Calculated properties

When Nb4C3O2 (space group C2/m) is calculated with linear response in r²SCAN, the electron-phonon coupling constant λ is 0.58.
When K2SrBeI4Br2 (space group C2/c) is calculated with Boltzmann equation in r²SCAN, the mean relative phonon linewidth at room temperature (BTE, r2SCAN) is 17.34 %.